| Formula | Symmetry | Method | Computed energy gap [eV] |
|---|---|---|---|
| Li2ThI6 (lithium thorium iodide) | P-31c, trigonal | r2SCAN+rVV10 | 3.52 |
| intermetallic LaV4Fe8 | I4/mmm, tetragonal | DFT-r2SCAN | 0.00 |
| intermetallic La2Ni4InGa | P-3m1, trigonal | DFT-r2SCAN | 0.00 |
| Ca2YbAsCl3 | P4/mmm, tetragonal | DFT-HSE06 | 1.80 |
| C22H27Cl2NSn | C2, monoclinic | DFT-HSE06 | 5.26 |
| BaAs2S4 | P1 | DFT-HSE06 | 2.73 |
| FeSbTe | P2_1/c, monoclinic | DFT-HSE06 | 0.00 |
| NpAmO5 | C2/c | DFT-HSE06 | 1.83 |
| RbNiPaSe3 (rubidium nickel protactinium selenide) | Cmcm, orthorhombic | DFT-HSE06 | 1.38 |
| C28H18Eu2N4O16S2 | P-1, triclinic | DFT-HSE06 | 1.43 |
| NpBr4Cl2 | P-1 | DFT-HSE06 | 1.76 |
| CaPa2MoO8 (calcium protactinium molybdenum oxide) | Cmmm, orthorhombic | DFT-HSE06 | 1.68 |
| RbFeTiS3 | Cmcm | DFT-HSE06 | 1.08 |
| Fe2Co | P-1 | DFT-r2SCAN | 0.00 |
| CsCF5 | Amm2 | DFT-HSE06 | 6.28 |
| MgSb2Se4 | C2/m | DFT-HSE06 | 0.91 |